Compound, Symmetry, Case, Method, ¹¹B nuclear quadrupole coupling eQV_zz/h [MHz], Asymmetry of the EFG tensor, Voronoi atomic spin population ρ [electrons], s-orbital spin population in the atom's PAW sphere [electrons], p-orbital spin population in the atom's PAW sphere [electrons]
h-BN, P63/mmc, "O on N's site next to O on N's site, at the measured lattice, charge +1, spin 1/2, about Cs symmetry, nucleus: B with 1 N at 1.46 Å and 2 O at 1.56 Å, with the most spin", HSE, -2.69, 0.66, 0.681, 0.107, 0.278